## monoclinic ordered Hf0.5Ti0.5O2 [P2/c, No. 13], holes in the valence band
HSE06 + SOC results
Seebeck coefficient at 300 K and a carrier concentration of 1e+18 cm⁻³: 659 μV/K
Seebeck coefficient at 300 K and a carrier concentration of 1e+19 cm⁻³: 461 μV/K
Seebeck coefficient at 300 K and a carrier concentration of 1e+20 cm⁻³: 271 μV/K
Seebeck coefficient at 300 K and a carrier concentration of 1e+21 cm⁻³: 118 μV/K

## Pd20Te7 [R-3]
r2SCAN results
Pd-projected mean phonon frequency: 105 cm-1
Te-projected mean phonon frequency: 121 cm-1